Calculated properties

Within HISS, V_In near the interface of coherently strained In0.5Ga0.5As on InP(001) (In0.5Ga0.5As side of interface 1, depth 5.1 Å, 4 As first neighbours) (remark: one site in one model; shallow levels aren't counted; the defect moves or rebonds away from this site) is found to have a stable defect charge at E_F − E_V = 0, with E_V that of In0.5Ga0.5As of 3 e and a stable charge state at the CBM of In0.5Ga0.5As of -3 e.
Within HSE06, As substituting for Ga near the interface of Al2O3 with the cation-terminated In0.5Ga0.5As(001) surface (6.5 Å into the In0.5Ga0.5As from interface 1, the upper cation-terminated (001) face of In0.5Ga0.5As against Al2O3, site bonded to 4 As) (remark: one site in one model; shallow levels aren't counted) is found to have a stable defect charge at E_F − E_V = 0, with E_V that of In0.5Ga0.5As of 1 e and a stable charge state at the CBM of In0.5Ga0.5As of 0.00 e.